We ran r²SCAN on SrCu2AlSe4 (I-42m) and found that its EFG tensor eigenvalue Vzz for Sr is 0.02 ×10²¹ V/m², its EFG tensor eigenvalue Vzz for Cu is 1.61 ×10²¹ V/m², its Cu quadrupolar asymmetry parameter ηQ is 0.00, its abs(CQ) for Cu is 8.55 MHz, its frequency of the uppermost Cu NQR line is 4.28 MHz and its EFG tensor eigenvalue Vzz for Al is -0.05 ×10²¹ V/m². When monoclinic Br2Mg3O6Te2 (#12) is calculated with r2SCAN+rVV10, the bandgap pressure coefficient αP is -127 meV/GPa, the calculated ∂Eg/∂(ln V) is 3.57 eV and the modulus of hydrostatic compression is 28.0 GPa. When triclinic CaO8Si3Zn (#2) is calculated with r²SCAN, the valence-band separation Ev1 − Ev2 is 0.07 eV. We ran r²SCAN on orthorhombic GaLa3Sn2 (#62) and found that its EFG tensor eigenvalue Vzz for Ga is -6.07 ×10²¹ V/m², its Ga quadrupolar asymmetry parameter ηQ is 0.18, its abs(CQ) for Ga is 25.1 MHz and its frequency of the uppermost Ga NQR line is 12.6 MHz. We ran r²SCAN on CrCoNi3 (P21/m) and found that its saturation magnetisation μ_0M_s is 0.68 T and its spin polarization P at the Fermi energy is -47 %. We ran r2SCAN+U on LiCeTiO4 (P4/nmm) and found that its saturation magnetisation μ_0M_s is 0.14 T. We ran HSE on monoclinic O4SnTi (#8) and found that its calculated minimum direct band gap is 3.67 eV, its calculated Eg^SOC is 3.67 eV and its calculated smallest direct gap including spin–orbit coupling (SOC) is 3.67 eV. We ran r2SCAN+rVV10 on orthorhombic AlAs3Sr3 (#64) and found that its bandgap pressure coefficient αP is -22.2 meV/GPa, its calculated ∂Eg/∂(ln V) is 1.07 eV, its calculated logarithmic volume derivative of the minimum direct bandgap is 1.07 eV and its modulus of hydrostatic compression is 48.0 GPa.